Calculations on CuAgN2C2O2 (P-1) (P-1 order with 100% unlike pairs) with mBEEF (remark: doubtful: it includes the strain energy of another functional's geometry) yield an E_f of 0.31 eV atom⁻¹.
With PBEsol, we obtain for GaPdCa (P2₁/c) a calculated energy gap of 0.00 eV.
Calculations on SiSe2 (P-3m1) with M06-SX yield a me* of 0.30 m0.
With MS-B86bl, we obtain for InTa₂ (I4/mmm) a near-Fermi-level density of states (DOS, window half-width ≈ 0.2 eV) of 0.664 states/eV per atom and a mean magnitude of the group velocity on the Fermi surface of 4.186 10⁵ m/s.
With r2SCAN, we obtain for Zr2CdN (Cmcm) a Debye temperature from elastic constants of 423.8 K.
With HSEsol, we obtain for Mg₇CdS₆Se₂ (P3m1) (+1% isotropic strain within the (0001) plane) a calculated direct gap Eg,dir of 3.276 eV.
Calculations on Al₅Co₄Mo (P4/mmm) (+1.2% isotropic strain within the (001) plane) with r2SCAN yield a strain perpendicular to the (001) plane of -1.064 %.
With HSE06, we obtain for CoRb₃H₆ (Fm3̄m) (+2.4% isotropic strain within the (111) plane) a calculated direct gap Eg,dir of 4.391 eV, a median photon energy of the optical transitions of 8.122 eV, a strain energy of 2.298 meV/atom and a mean in-plane stress σ∥ (positive = tensile) of 1.022 GPa.
With PBEsol, we obtain for Ni₇Fe₆Pt (P4/mmm) (under 4.5 GPa) an average volume per atom of 10.9 Å³ per atom.
With r²SCAN+rVV10, we obtain for Zr2TiCrS8 (P-3m1) a total magnetic moment per atom of 0.17 Bohr magnetons per atom.
Calculations on Ta₂Sr₃O₃S₄ (P6₃) with HSE06 yield an E_f of -2.26 eV atom⁻¹.
With optB88-vdW, we obtain for Hg₆Mg₂Sr (Immm) a near-Fermi-level density of states (DOS, window half-width ≈ 0.2 eV) of 0.344 states/eV per atom.
Calculations on AuRuY (Imma) with r2SCAN yield a near-Fermi-level density of states (DOS, window half-width ≈ 0.2 eV) of 0.733 states/eV per atom.
With r2SCAN, we obtain for SnPb₃Se₄ (R3̄m) an E_f of -0.61 eV atom⁻¹.
With PBEsol+U, we obtain for MnLi₂Cl₄ (I4̄) (magnetic moments in a 120° spiral) a maximum local spin moment of 4.572 μ_B and an E − E(FM start) of -0.731 meV per Mn atom.
Calculations on Ta2V3W (R-3m) (+2% biaxial strain in the (11-20) plane) with HISS+SOC yield a near-Fermi-level density of states (DOS, window half-width ≈ 0.2 eV) of 0.263 states/eV per atom.